First-principles data

the activated complex in the gas-phase abstraction reaction of Zn(CH3)2 with atomic oxygen that yields Zn(CH2)(CH3) and OH (along the triplet reaction path) was studied in ωB97X-D3(BJ), where its net unpaired spin population on the atoms from the first reactant equals 1.43.